{"compound": "MgLa3Al2", "space_group": "P-3m1", "system": "neutral Al vacancy (site 3 of 3), 48-atom cell", "method": "MGGAC", "DOS within ~0.4 eV of EF [states/eV per atom]": 0.668}
{"compound": "Sc₁₂GaAl₃", "space_group": "P4/mmm", "system": "neutral aluminum vacancy defect (Vac(Al)) (site 2 of 2), 32-atom cell", "method": "optPBE-vdW", "DOS within ~0.4 eV of EF [states/eV per atom]": 1.491}
{"compound": "TiVS₃", "space_group": "P2₁/m", "system": "substitutional antimony on the sulfur site (Sb(S)) (4-fold site), 1 in 18", "method": "DFT-r2SCAN", "unit-cell edge length a [angstrom]": 6.103, "unit-cell edge length b [angstrom]": 3.330, "c-axis lattice parameter [angstrom]": 8.532, "average distance from the impurity site to the 4 nearest atoms [angstrom]": 2.699, "relative change in volume per atom [%]": 1.413}
{"compound": "(100)-oriented LuVO₃ perovskite surface", "system": "11.1 Å film", "method": "DFT-PBEsol", "work function Φ [eV]": 3.49}
{"compound": "Cs2TlSb", "space_group": "P21/m", "system": "In substituting for Tl, 12.5% In", "method": "HISS", "computed maximum gap around the Fermi energy [eV]": 0.906, "computed highest occupied to lowest unoccupied eigenvalue gap [eV]": 0.906}
{"compound": "AgAlSiSe₄", "space_group": "I4̄", "system": "substitutional mercury on the silver site (Hg(Ag)), 1 in 5", "method": "DFT-HSE06", "computed maximum gap around the Fermi energy [eV]": 1.840, "computed highest occupied to lowest unoccupied eigenvalue gap [eV]": 0.000}
{"compound": "TaNbSn₂S₄Se₄", "space_group": "P1̄", "method": "rVV10", "DOS within ~0.4 eV of EF [states/eV per atom]": 0.377, "Hill-averaged shear modulus GH [GPa]": 21.09, "E_Hill [GPa]": 53.08, "highest zone-center phonon frequency of the computed cell [cm-1]": 306.9, "Poisson's ratio (Voigt–Reuss–Hill average)": 0.258}
{"compound": "tavorite LiCoSO₄F", "system": "substitutional iron on the cobalt site (Fe(Co)) (site 1 of 2), 1 in 4", "method": "AM05", "remark": "doubtful: it includes the strain energy of another functional's geometry", "substitution energy [eV]": -0.84}
{"compound": "(010)-oriented Sc₇Co₂S₂ surface", "space_group": "Imm2", "system": "6.8 Å film", "method": "DFT-r2SCAN", "work function Φ [eV]": 3.95}
{"compound": "(112̄0)-oriented YbZn₂As₂ surface", "space_group": "P3̄m1", "system": "8.3 Å film", "method": "HISS", "electron affinity (EA) [eV]": 2.90}
{"compound": "FeRhNi6", "space_group": "P-6m2", "system": "neutral Ni vacancy (site 2 of 2), 24-atom cell, from the pure elements", "method": "DFT-HSE06", "remark": "doubtful: it includes the strain energy of another functional's geometry", "E_f [eV]": 0.95}
{"compound": "Pb₂HfSnO₆", "space_group": "R3", "system": "neutral lead vacancy defect (Vac(Pb)) (site 1 of 2), 30-atom cell", "method": "DD-PBE0", "computed maximum gap around the Fermi energy [eV]": 2.060, "computed highest occupied to lowest unoccupied eigenvalue gap [eV]": 1.298}
{"compound": "silver tetracyanoborate (AgBC₄N₄)", "space_group": "P4̄3m", "system": "substitutional platinum on the silver site (Pt(Ag)), 1 in 4", "method": "DFT-HSE06", "remark": "doubtful: it includes the strain energy of another functional's geometry", "substitution energy [eV]": 1.64}
{"compound": "MgZn₄", "space_group": "C2/m", "system": "neutral zinc-on-magnesium antisite defect (Zn(Mg)), 30-atom cell", "method": "DFT-r2SCAN", "mean radial shift ⟨Δr⟩ of the defect's first neighbours (negative if inward) [angstrom]": -0.073, "displacement d_max of the most displaced host atom [angstrom]": 0.133}
{"compound": "NiAuAgIn₂", "space_group": "P3m1", "system": "neutral silver interstitial (Agᵢ), 30-atom cell", "method": "DFT-PBEsol", "DOS within ~0.4 eV of EF [states/eV per atom]": 0.496}
{"compound": "Hf3GaC", "space_group": "Cmcm", "method": "DFT (LDA)", "DOS within ~0.4 eV of EF [states/eV per atom]": 0.588}
{"compound": "(0001)-oriented NiAu₄Sn₁₀ surface", "space_group": "R3̄m", "system": "19.9 Å film", "method": "WC", "remark": "doubtful: it includes the strain energy of another functional's geometry", "surface formation energy [J/m²]": 0.52}
{"compound": "TiVO4", "space_group": "Imm2", "system": "(010) surface, 9.4 Å film", "method": "DFT-r2SCAN", "surface formation energy [J/m²]": 0.71}
{"compound": "Mg₈Pt₂Bi₃", "space_group": "Cmmm", "system": "neutral magnesium-on-platinum antisite defect (Mg(Pt)), 26-atom cell, from the pure elements", "method": "DFT-PBEsol", "E_f [eV]": 3.11}
{"compound": "AlCoNiCu", "space_group": "Pmmm", "method": "DFT-r2SCAN", "magnetization M [μB per atom]": 0.24}
{"compound": "(001)-oriented scheelite scandium orthovanadate surface", "system": "13.2 Å film", "method": "TASK", "ionization potential [eV]": 8.17}
{"compound": "Hg₂Zn₃Se₃STe", "space_group": "Pm", "method": "PET-OMAD-S (machine-learned potential)", "Hill-averaged shear modulus GH [GPa]": 19.53, "E_Hill [GPa]": 52.40, "highest zone-center phonon frequency of the computed cell [cm-1]": 304.6, "energy of mixing ΔE_mix (reference states: Hg₂Zn₃Se₄Te and Hg₂Zn₃S₄Te, both in space group R3m) [meV per atom]": 1.993, "Poisson's ratio (Voigt–Reuss–Hill average)": 0.342, "longitudinal wave velocity of the polycrystalline aggregate [km s⁻¹]": 3.526}
{"compound": "(110)-oriented Sc₂InAlN₄ surface", "space_group": "P4/mmm", "system": "11.1 Å film", "method": "DFT-r2SCAN", "ionization potential [eV]": 3.98}
{"compound": "Fe11Si5", "space_group": "Pm-3m", "system": "Li substituting for Si (site 2 of 3), 1 in 10", "method": "r²SCAN+rVV10", "DOS within ~0.4 eV of EF [states/eV per atom]": 0.694, "maximum spin magnetic moment on a single atom [μB]": 2.713}
{"compound": "CdZn4S3Te2", "space_group": "Imm2", "system": "(010) surface, 8.1 Å film", "method": "DFT-HSE06", "electron affinity (EA) [eV]": 3.55}
{"compound": "(010)-oriented Mg₃Se₂Te surface", "space_group": "Cc", "system": "13.0 Å film", "method": "DFT-HSE06", "mean nearest-neighbour distance [angstrom]": 2.579, "distance between the top and bottom atomic planes of the slab [angstrom]": 11.25, "minimum nearest-neighbour distance [angstrom]": 2.490}
{"compound": "(100)-oriented Ru₂CuAl₃ surface", "space_group": "P4/nmm", "system": "10.6 Å film", "method": "DFT-PBEsol", "surface formation energy [J/m²]": 2.01}
{"compound": "Ni₄AuAgIn₆", "space_group": "P2/m", "system": "neutral silver-on-nickel antisite defect (Ag(Ni)) (site 3 of 4), 36-atom cell, from the pure elements", "method": "DFT-PBEsol", "E_f [eV]": 0.60}
{"compound": "rhombohedral Ni3Se2", "space_group": "R32", "system": "(10-10) surface, 6.9 Å film", "method": "MS1", "DOS within ~0.2 eV of EF [states/eV per atom]": 0.695}
{"compound": "Ni₂AuCu", "space_group": "I4̄m2", "method": "BEEF-vdW", "remark": "doubtful: it includes the strain energy of another functional's geometry", "ΔEf [eV per atom]": 0.10}
{"compound": "In₄GaAl₂As₇", "space_group": "R3m", "system": "neutral interstitial fluorine (Fᵢ), 42-atom cell", "method": "DFT-HSE06", "computed maximum gap around the Fermi energy [eV]": 0.231, "computed highest occupied to lowest unoccupied eigenvalue gap [eV]": 0.000}
{"compound": "(101̄1)-oriented ZrTa₂Ir₂Ga₂ surface", "space_group": "R3̄m", "system": "7.4 Å film", "method": "DFT-HSE06", "remark": "doubtful: it includes the strain energy of another functional's geometry", "surface formation energy [J/m²]": 2.39}